formula  space group  case  functional  remark  result
the reaction CH2NH* → CH2N* + H* on Sc/Si-terminated ScSi(010) (axes c < a < b)  -  -  rev-vdW-DF2  this method missed its lab check  activation barrier relative to the adsorbed reactant 1.05 eV; Ea,app (from the gas-phase reactant) -0.69 eV
Pt substituting for Ta in amorphous Ni50Ta50  -  unweighted average over sites  r²SCAN  not checked against measurements; a learned potential made the glass; only 2 sites gave a value  substitution energy relative to bulk Pt and bulk Ta -1.23 eV
splitting of surface-bound HCOOH into surface-bound COOH and H on the iridium (111) surface already carrying 1.9 cyclopentadienyl ligands per square nanometer  -  surface cell area 1.61 nm²  RPBE//rev-vdW-DF2  not checked against measurements; the layer has a lower arrangement that the search missed  reaction energy with each species adsorbed separately -0.76 eV
amorphous-phase Nb2O5  -  one Kr atom, at one cell's bottleneck, in a ring of 5 Nb and 5 O atoms, centred 1.97 Å from the nearest atom of the undisturbed glass, closest contact Kr to O 2.53 Å, at the transition state  r2SCAN+rVV10  a learned potential made the glass; bonds of the glass change; one of the path's saddles is unconfirmed, so the barrier may be too low  Bader effective charge of krypton 0.07 e; maximum atomic displacement of the glass 0.65 Å; ΔE_strain of the amorphous host 1.71 eV; ΔE_strain remaining in the host after gas removal 0.11 eV
beta-gallia  -  beryllium-hafnium pair (BeGa–HfGa), charge state +1, total spin 1/2, Ga sites with CN = 4 (avg. Ga–O 1.84 Å) and CN = 6 (avg. 2.00 Å), point group ≈ C1  PBEsol on HSE06 geometries  -  integrated spin density summed over all Be sites -0.01 electrons; integrated spin density summed over all Ga sites -0.01 electrons; integrated spin density summed over all Hf sites 0.00 electrons; integrated spin density summed over all O sites 1.02 electrons
a P vacancy near the interface of pseudomorphic In0.5Ga0.5P on GaAs(001)  -  3.5 Å into the In0.5Ga0.5P from interface 1, at a site bonded to 2 Ga + 2 In  HISS  one site in one model; a metastable level in HSE06; includes a wider rearrangement of the stack; the same calculation in HSE06 missed its lab check  ε(-1/-2) − E_VBM, GaAs 1.55 eV
cobalt metal  P63/mmc  free-standing 1.34 nm diameter [0001] nanowire, 54-atom repeat unit  r2SCAN on rescaled PBEsol geometries  not checked against measurements  energy per atom relative to the bulk crystal at 0 K 0.495 eV/atom; effective surface energy γ_eff at 0 K (excess energy per nominal area) 2.52 J m⁻²
hafnium monocarbide  Fm-3m  nickel diffusion by exchange with a vacancy, at a C lattice site with a paired C vacancy, rich limits bounded by the pure elements or by spontaneously forming vacancies, no competing compounds included  RPBE on r2SCAN geometries  the same calculation in r2SCAN missed its lab check; diffusion in real samples may be far faster  diffusion activation energy at the equilibrium vacancy concentration under Hf-rich conditions 2.72 eV; diffusion activation energy at the equilibrium vacancy concentration under C-rich conditions 3.84 eV
titanium trialuminide  I4/mmm  scandium substitutional on aluminum (ScAl), lowest-energy inequivalent site, rich limits bounded by the elemental phases or spontaneous vacancy formation, competing compounds not considered  optB86b-vdW on r2SCAN geometries  not checked against measurements  dissolution energy of Sc from bulk Sc (Ti-rich) -0.09 eV; dissolution energy of Sc from bulk Sc (Al-rich) 0.45 eV
Si(111), with one H on each top Si atom  -  ordered monolayer of the alkene C13H24 (Si-H* + R-CH=CH2 → Si-CH2CH2R*, R = undec-10-enyl), 5.21 molecules per nm², 2 per cell  r2SCAN+rVV10 on rev-vdW-DF2 geometries  this kind of calculation missed its lab check; such changes were mostly too negative  change in work function after coating, taken as the vacuum-level step with band bending neglected -0.55 eV
HfO2  Pca21  Al on Hf's site next to Ta on Hf's site, charge +1, spin 1/2, about C1 symmetry, nucleus: O with 1 Al at 1.95 Å and 2 Hf at 2.33 to 2.46 Å, with the most spin  HSE06  the electron may be partly the host's own  site-projected net spin of p character (PAW sphere) 0.643 electrons
short-circuited Ru(0001)/Pca2_1-ZrO2(111)/Ru(0001) heterostructure  -  6 cation planes thick, hcp Ru strained to fit the film, abrupt single-domain model, polarization counted from cubic fluorite, with 1/2 O added and 1/2 H added for each outermost cation at its top interface, polarized toward the top interface  PBEsol on r2SCAN+rVV10 geometries  not checked against measurements  top-contact Schottky barrier for electrons minus that of the stoichiometric contact 0.41 eV
splitting of surface-bound CH3CHCH2N(CH3)CH3 into surface-bound CH3CHCHN(CH3)CH3 and one hydrogen adatom on the nickel/silicon-terminated (010) face of NiSi (b the shortest axis, c the longest)  -  -  rev-vdW-DF2  not checked against measurements  reaction energy with each species adsorbed separately 0.21 eV
interstitial H in amorphous Sn-Zn oxide (Sn:Zn = 1:1)  -  155-atom sample no. 2  HSE06 + transition-state theory with r2SCAN prefactors  a learned potential made the glass; the activation energy is too high, to judge by measurements on In-Ga-Zn oxides  activation energy for defect diffusion (charge +1, 100–400 °C) 1.11 eV; log10 of the pre-exponential factor of the diffusion coefficient in cm²/s, q = +1, from 100 to 400 °C -2.2
clean Rh(111) surface  -  Cl atom (in Cl2MoO; bonded to Mo) of reacted MoOCl4 (split into Cl2MoO (on Rh) and 2 × Cl (on Rh)), adsorbate coverage of 1.01 per nm²  PBEsol ΔSCF on r2SCAN+rVV10 geometries  its lab check passed, but had no case like this; other products may be lower  Cl 2p3/2 binding energy (referenced to the Fermi level, calibrated to one measured line) 198.26 eV
3C-carborundum  -  silicon-on-carbon antisite (SiC), 3C polytype, charge +1, spin 1/2, about Cs symmetry, nucleus: Si with 3 C at 1.86 to 1.88 Å and 1 Si at 2.16 Å, 2.16 Å from the atom with the most spin, mean of 2 alike  DD-PBE0 on HSE06 geometries  -  integrated spin magnetization in the atom's Voronoi volume 0.017 electrons
a free-standing (100) film of 6 cation layers cut from rutile (P42/mnm) TiO2  -  2×2 cell, with 1 × (O replaced by 2 Cl) on each face per 54 Å² cell  one-shot HSE06 on r2SCAN+rVV10 orbitals and geometries  not checked against measurements; the k-mesh can miss a band edge  ionisation energy (mean of both faces) 8.84 eV
the gas-phase dissociation ZrCl3(hmds)⁻ → ZrCl3 + hmds⁻  -  hmds: bis(trimethylsilyl)amido  ωB97M-V//ωB97X-D3(BJ)  not checked against measurements  dissociation energy (T = 0 K) 3.40 eV
moly disilicide  I4/mmm  F trapped at a vacancy of Si  r2SCAN+rVV10 on rescaled r2SCAN geometries  not checked against measurements  log₁₀(N_vac/N_host) for a trapped F fraction of 0.5 at T = 100 °C -58.4; log₁₀(N_vac/N_host) for a trapped F fraction of 0.5 at T = 400 °C -32.5; log₁₀(N_vac/N_host) for a trapped F fraction of 0.5 at T = 800 °C -20.4
polar orthorhombic HfO2 (space group Pca2_1) with 6.25% of the cations replaced by Sc and 6.25% by P  -  unstressed, one Hf28Sc2P2O64 SQS, uniform polarization inversion, polar → tetragonal → reversed polar  r2SCAN+rVV10  not checked against measurements; the path passes a structure below both polar states; the tetragonal structure is distorted  activation barrier for ferroelectric switching 27.5 meV per formula unit
zircon-type ZrSiO4  -  nitrogen substitutional on oxygen (NO), charge +2, spin 1/2, about C1 symmetry, nucleus: O with 1 Si at 1.60 Å and 2 Zr at 2.15 to 2.35 Å, 2.5 Å from the atom with the most spin  r2SCAN on HSE06 geometries  a lower, rearranged state exists; in a test radical the isotropic part was over 25% off the all-electron value  isotropic ¹⁷O hyperfine constant A_iso -9.01 MHz; anisotropic ¹⁷O hyperfine coupling constant b (A∥ = a + 2b) -9.43 MHz
amorphous oxide with a metal composition of In:Ga:Zn = 3:2:1  -  O atom (bonded to 2 In and 2 Ga; 2.58 Å from the defect) at an O vacancy holding one H (charge +1; as H on metal; the missing O was bonded to 1 In, 2 Ga and 1 Zn; nearest metals Ga at 1.8 Å, In at 2.0 Å, Ga at 2.6 Å, Zn at 3.1 Å and Ga at 3.2 Å)  r²SCAN  such values missed their lab check; a learned potential made the glass  ¹⁷O quadrupolar coupling constant C_Q 2.10 MHz; η (EFG) 0.70
borosilicate glass (Si30B8O72 model, Si:B = 15:4)  -  reaction Si-O + NH3 → Si-NH2 + H-O of one molecule with one Si-O bond, representative scissile bond of 1.61 Å, attacked Si center 4-fold coordinated by O, departing O 2-fold by Si with a bond angle of 153°  rev-vdW-DF2 on r2SCAN+rVV10 geometries  the same calculation in r2SCAN+rVV10 missed its lab check on reaction energies; the glass is a bond-switching model  net reaction energy E_rxn (reference: molecule in vacuum and empty glass matrix, negative values favorable) 0.94 eV
interstitial H in amorphous In-Nb-O with an In/Nb atomic ratio of 5/1  -  q = -1, H–In = 1.79 Å, H–Nb = 2.13 Å, nearest O at 2.51 Å from H  r²SCAN  a learned potential made the glass; this method's wavenumbers just missed their lab check  highest-frequency H vibrational mode (harmonic) 1587 cm^-1; QB(H) -0.47 e
Si dangling bond with three N back-bonds plus an added Br atom near the interface between SiO2 and Si3N4  -  within non-crystalline Si3N4, 6.8 Å from interface no. 1  r²SCAN  one site in one model; the site was built around H, so may be tight; a lower structure may be missing; not checked against measurements  binding energy Eb referenced to an isolated Br atom, positive for a bound state, with the defect charge unchanged at +1 -0.22 eV; energy released on binding a free Br atom, with the Fermi level at the valence-band maximum of amorphous Si3N4 -0.15 eV; Eb(Br) at EF = midgap of a-Si3N4 (vs. free Br atom, Eb > 0 means bound) 1.63 eV; Br binding energy with EF at the conduction band edge of a-Si3N4 (free-atom reference, positive = bound) 1.91 eV
F-terminated wurtzite ZnO(10-10) with 11.9 F/nm²  -  ligand transfer F* + SiI(CH3)3 → I* + SiF(CH3)3, which hands I to a top Zn atom (originally bonded to 4 F and 1 O), 1.34 nm² surface cell  ωB97M-V//r2SCAN+rVV10  not checked against measurements; the surface is metastable, as it has a lower form  ΔE_min of the bound states found relative to the separated reactants -2.11 eV; reaction energy from the most stable bound state found to the separated products 0.80 eV
added Re atom in a-W2N  -  optimized from starting points in the largest free-volume pockets, avg. over sites  PBEsol on r2SCAN geometries  the same calculation in r2SCAN missed its lab check; a learned potential made the glass; an estimate, as the glass settled further at some sites; the glass settled further at some sites; single hops understate the barrier to diffusion  insertion energy at the transition state of the easiest hop, with respect to bulk Re 2.61 eV
a-GaZnO (Ga:Zn = 1:5)  -  Zn atom (with a share of the trapped electrons; neighbours O at 1.99, 2.05 and 2.10 Å; nearest metal Zn at 2.61 Å; 1.9 Å from the defect) at an O vacancy holding one H (charge -1; as H on metal; the missing O was bonded to 4 Zn; nearest metals Zn at 1.9 Å, Zn at 2.0 Å, Zn at 2.1 Å, Zn at 2.2 Å and Zn at 3.4 Å)  r²SCAN  a learned potential made the glass; it may ionize in a larger cell; metals trap two of the electrons, and in HSE06 such forms are almost never as stable as charge +1  excess s-electron population in the atomic sphere over that of the same atom in the absence of the defect 0.05
amorphous Al2O3 with 7.2 OH per nm²  -  band of the Hf-Cl stretch of Cl bonded to Hf (one mode per cell) at the reacting site after the step O-H* + HfCl4 → O-HfCl3* + HCl, 1.1 nm² cell  PBEsol  not checked against measurements; one small patch, and a learned potential made the glass; other bonds also changed, which the equation doesn't show; the product may have lower forms; less sure, as it couples to atoms that were held  IIR per cell (E ⊥ surface) 15 km/mol
gaseous SiHClBrI  -  name: bromochloroiodosilane  binary-encounter-Bethe (BEB) theory on G0W0 levels//ωB97X-D3(BJ)  this method missed its lab check  maximum total electron-impact ionization cross section 16.2 Å²
amorphous oxide with a metal composition of In:Ga:Zn = 3:1:2  -  O atom (neighbours In at 2.07 Å (which has 6 O), In at 2.13 Å (6 O), In at 2.15 Å (6 O)), no defects, quench #5, broadening = 1 eV, energy calibrated to expt. ZnO peak  r2SCAN with a full core hole  such values missed their lab check; a learned potential made the glass  O K-edge absorption onset at a cross section of 0.25 Mb 531.21 eV; absorption-weighted mean photon energy ⟨E⟩ at the O K edge from 528 to 548 eV 537.92 eV; position of the 1st of 2 absorption peaks at the O K edge 533.0 eV; O K-edge absorption peak energy (2nd of 2 peaks) 538.0 eV
melt-quenched amorphous InGaZnO4 (quench rate 270 K/ps)  -  In atom (bonded to 5 O; 3.22 Å from the defect) at an O vacancy with one H 3.6 Å away (charge -1; as H on metal; the missing O was bonded to 2 In and 1 Ga; the metals nearest to the vacant site are Zn at 1.5 Å, In at 1.9 Å, Zn at 2.1 Å, Zn at 2.6 Å and Ga at 3.0 Å)  HSE06 on r2SCAN geometries  such values missed their lab check, which had only other elements; a learned potential made the glass; metals trap two of the electrons, and in HSE06 such forms are almost never as stable as charge +1; includes a lasting rearrangement of the glass  ¹¹⁵In nuclear quadrupole coupling constant (C_Q) 183 MHz